DFT results

crystal  space group  case  observed  method  B0 [GPa]
antifluorite magnesium silicide  -  -  bulk modulus 55 GPa  PBE  55
rock-salt scandium monosulfide  -  -  -  WC  110
hexagonal niobium carbide  P-6m2, No. 187  on the lattice of NbN  unstrained NbC (Fm-3m): bulk modulus 320 GPa (298 K, isothermal)  PBE  340
HfV3O8  C2/m  -  -  CHGNet 0.3.0 (machine-learned potential)  215